Formula & Symmetry & Theory & Result \\
\hline
GaTi2Hf & P4/mmm & r²SCAN & net spin moment 0.00 Bohr magnetons per atom \\
Cs2BaSn2Se4 & C2/m & r2SCAN+rVV10 & dNN(Sn–Se) 2.63 angstrom; dNN(Ba–Se) 3.20 angstrom; dNN(Cs–Se) 3.62 angstrom \\